InAuPd₂ (space group P4/mmm) | r2SCAN | shear modulus: 56 GPa | Young's modulus: 150 GPa
ZnCs₃Br₅(310) (space group I4/mcm) | r2SCAN | surface energy: 0.15 J/m2
ZrSm₂PbO₇(100) (space group Imma) | r2SCAN (remark: 4f levels left out) | ionization energy: 5.75 eV
Cr7Se12 (space group C2/m), (10-1) surface, slab: large | RPBE | adsorption energy of H by RPBE: 0.46 eV | adsorption energy of OH by RPBE: 0.32 eV | adsorption energy of H less that of OH by RPBE: 0.13 eV